First-principles data

When the reaction Si-O + NH3 → Si-NH2 + H-O of one molecule with one Si-O bond in amorphous SiO2 (at one 1.61 Å bond picked as typical, with the attacked Si bonded to 4 O, and the leaving O to 2 Si at an angle of 158° to the bond) is calculated with PBE0-D3(BJ) on r²SCAN+rVV10 geometries (remark: barely checked against measurements; a learned potential made the glass; probably about 0.2 eV too low, to judge by coupled cluster on molecules), the energy of the transition state with respect to the separated reactants (free molecule and glass) is 1.73 eV.